Crystal, Space group, Case, Method, Remark, Result, lab value
Mg2ZrIr3 (010) surface, #65, thickness t = 20.1 Å, DFT-HSE06, -, density of states within about 0.2 eV of the Fermi level 0.297 states/eV per atom, -
BaMgH4 (110) surface, #63, thickness t = 3.9 Å, r2SCAN+SOC, -, ionization energy 4.80 eV, -
Ca2RhF8 (001) surface, #12, thickness t = 12.7 Å, DFT-r2SCAN, -, surface energy 0.51 J/m2, -
Ga2Ti2O7, #14, "neutral oxygen vacancy (VO) (site 1 of 4), supercell of 44 atoms", DFT-HSE06, -, theoretical widest gap near the Fermi level 2.735 eV; theoretical gap between filled and empty levels 2.237 eV, -
Ni6SnTe2 (100) surface, #107, thickness t = 3.7 Å, DFT-PBEsol, -, density of states within about 0.2 eV of the Fermi level 1.180 states/eV per atom, -
HfV2SnS8, #6, "two-dimensional (2D) nanosheet, 1 layer thick", DFT (LDA), -, density of states within about 0.2 eV of the Fermi level 0.489 states/eV per atom; spin polarisation near the Fermi level 51.31 %; largest spin moment on one atom 0.874 μB, -
Cd4HgSeTe4 (010) surface, #8, thickness t = 6.8 Å, DFT-HSE06, -, surface energy 0.23 J/m2, -
Pt3RhAl4, Im-3m, -, SOGGA, -, volume 13.9 Å³/atom, -
HfVO4, #14, -, DFT-HSE06, doubtful: it includes the strain energy of another functional's geometry, energy of formation -3.03 eV/atom, -
InGa4As5, #119, "substitutional tellurium on the arsenic site (TeAs) (site 2 of 3), 1-in-15 replacement", DFT-HSE06, -, theoretical widest gap near the Fermi level 0.765 eV; theoretical gap between filled and empty levels 0.000 eV, "Ga0.8In0.2As (alloy, F-43m): band gap 1.13 eV (film, 300 K, direct, epitaxial single crystal on (100) GaAs, n = 1e17 to 1e18 cm-3, electroreflectance)"
CsMg2Cd2As3, Pmmm, "Ag substituting for Cd, 1 in 8", MACE-MPA-0 (machine-learned potential), -, substitution energy 0.22 eV, -
In2AlPAs2, #119, -, DFT-PBEsol, -, volume 25.4 Å³/atom, -